Calculated properties

InAl₂GaAs₃Sb (space group #8), (010) surface, 4.2 Å thick film | PBEsol | calculated direct band gap 1.687 eV
Hf₃Zr₂C₅ (space group #71), (010) surface, 9.3 Å thick film | PBEsol | surface energy per unit area 1.93 J/m²